vdW-DF3-opt2 predicts that Ta_Ba in cubic BaSnO3 [Pm-3m, #221] (1 in 7) has a computed largest energy gap near the Fermi level of 0.946 eV and a computed energy gap between occupied and unoccupied states of 0.000 eV. Measurements on undoped BaSnO3 (perovskite, Pm-3m) find a band gap of 3.1 eV.
DFT-HSE06 predicts that a neutral Cu interstitial in Sr2MgS3 [P-3m1] (24-atom cell) has a computed largest energy gap near the Fermi level of 2.965 eV and a computed energy gap between occupied and unoccupied states of 0.000 eV.
DFT-HSE06 gives neutral H_i in hexagonal LaH3O3 [P6_3/m, #176] (28-atom cell) a computed largest energy gap near the Fermi level of 3.983 eV, a computed energy gap between occupied and unoccupied states of 0.858 eV, a net magnetic moment of the simulation cell (spin only) of 1 μB and a maximum spin magnetic moment on a single atom of 0.028 μB.
DFT-HSE06 gives As substituting for Mo in scheelite-type SrMoO4 [I41/a] (1 in 4) a computed largest energy gap near the Fermi level of 4.254 eV, a computed energy gap between occupied and unoccupied states of 0.634 eV, a net magnetic moment of the simulation cell (spin only) of 1 μB and a maximum spin magnetic moment on a single atom of 0.214 μB.